Computed values

formula & symmetry & theory & energy of formation [eV/atom] \\
\hline
NaLi$_3$I$_4$ & P2$_1$, No. 4 & r2SCAN+rVV10 & -1.36 \\
SnAs & I4mm, No. 107 & r2SCAN+rVV10 & -0.09 \\
LuAu$_2$Si$_2$ & I4/mmm, No. 139 & r2SCAN & -0.47 \\
K$_2$In$_7$ & P$\bar{3}$m1, No. 164 & r2SCAN & -0.20 \\